DFT results

At the HSE06 at r²SCAN's lattice level, a manganese substitutional on gallium adjacent to a boron substitutional on gallium in GaN (C1 geometry, q = 0) shows an average distance between the defect B atom and 4 neighboring N atoms of 1.656 Å.